DFT results

At the DFT-r2SCAN level, PuAl4 in Imma shows a bulk modulus of 78 GPa. At the r2SCAN+rVV10 level, hexagonal Sn4Zr5 in P63/mcm shows a volume per atom of 22.1 Å³/atom. At the r2SCAN+rVV10 level, the (11-1) surface of In31IrTe16Se32 in Cm (remark: perhaps lowered by a distortion) shows a surface energy of 0.49 J/m2. At the DFT-r2SCAN level, orthorhombic Al3Pd4Ca2 in Cmce shows a Wulff shape elongation of 1.06, a Wulff shape flatness of 1.08, a percentage of total facet area from the dominant form in the equilibrium morphology of 30 %, a weighted surface energy γ̄ (Wulff shape) of 1.178 J/m2, a formation energy of a 5 nm nanoparticle of -0.674 eV atom⁻¹ and a sphericity of the equilibrium crystal shape of 0.96. At the DFT-r2SCAN level, tetragonal BeCd3S4 in I-42m shows a calculated min. direct gap of 2.15 eV. According to DFT-r2SCAN, the (110) surface of orthorhombic AlZnON in Pmc21 has a surface energy of 1.80 J/m2. At the G₀W₀@r2SCAN level, CsSmCdTe3 in Cmcm (remark: 4f levels left out) shows a calculated G0W0 band gap of 2.85 eV. At the PBEsol, at the ground state's structure level, langasite-type HfGa5La3O14 shows an estimated E_C − E_5d(Ce³⁺) of -0.30 eV. According to r2SCAN+rVV10, RuNbSb half-Heusler has a volumetric mass density of 9.04 g/cm3, an energy above the convex hull of competing phases of -201 meV/atom and an E_coh of 5.94 eV atom⁻¹. According to DFT-r2SCAN, the (100) surface of triclinic WInO4 in P-1 has a surface energy of 0.03 J/m2. At the DFT-r2SCAN level, the (110) surface of orthorhombic TaGe in Pnma (remark: perhaps lowered by a distortion) shows a surface energy of 1.59 J/m2. According to DD-r2SCANH with spin-orbit coupling, tetragonal BeMgSi2As4 in I-4 has a DD-r²SCANH E_g(min. direct) − E_g(fundamental) of 0.00 eV. At the r2SCAN+rVV10 level, monoclinic TiPb3O5 in P21 shows a bulk modulus of 31 GPa. According to DFT-r2SCAN, rhombohedral Mo5Ta4Hf in R-3m has a heat of formation of -0.14 eV atom⁻¹. At the r2SCAN+rVV10 level, GeSb4S8 in F-43m shows a volume per atom of 26.0 Å³/atom. At the r2SCAN+rVV10 level, the (13-3) surface of Cu2InSe3 in Cc shows a surface energy of 0.60 J/m2.